We ran the learned potential PET-MAD (on structures that it relaxed and DFT didn't) on Li8GeO6 (space group P6_3cm) (ion: Li, by: vacancy) and found that its migration barrier for Li by vacancies, by a learned potential is 0.43 eV and its migration barrier for Li by vacancies in all three directions, by a learned potential is 0.51 eV.
When Li5Co3O8 (space group F222) (ion: Li, by: vacancy) is calculated with the learned potential PET-OMat (on structures that it relaxed and DFT didn't), the migration barrier for Li by vacancies, by a learned potential is 0.80 eV and the migration barrier for Li by vacancies in all three directions, by a learned potential is 1.00 eV.
When LiNiO2 (space group C2) (ion: Li, by: vacancy) is calculated with the learned potential PET-OMat (on structures that it relaxed and DFT didn't), the migration barrier for Li by vacancies, by a learned potential is 0.88 eV and the migration barrier for Li by vacancies in all three directions, by a learned potential is 1.12 eV.
When LiOH (space group P4/nmm) (ion: Li, by: vacancy) is calculated with the learned potential PET-MAD (on structures that it relaxed and DFT didn't), the migration barrier for Li by vacancies, by a learned potential is 0.37 eV and the migration barrier for Li by vacancies in all three directions, by a learned potential is 0.39 eV.
We ran the learned potential PET-MAD (on structures that it relaxed and DFT didn't) on Rb2LiYF6 (space group Fm-3m) (ion: Li, by: vacancy) and found that its migration barrier for Li by vacancies, by a learned potential is 2.25 eV and its migration barrier for Li by vacancies in all three directions, by a learned potential is 2.25 eV.